* 4H-silicon carbide, complex of a Mg-for-Si substitution and a N-for-C substitution (Mg<sub>Si</sub>–N<sub>C</sub>), 4H polytype, charge 0, spin 1/2, on the hexagonal site of C and the quasi-cubic site of Si, about C1 symmetry, nucleus: C with 4 Si at 1.88 to 1.90 Å, 2.88 Å from the atom with the most spin, the higher in isotropic coupling's size of 2 such: DD-PBE0 on HSE06 geometries ¹³C isotropic hyperfine parameter a<sub>iso</sub> 11.3 MHz, b(¹³C) (where A∥ = a + 2b) 6.85 MHz, spin-up minus spin-down electron count in the atom's Voronoi cell 0.061 electrons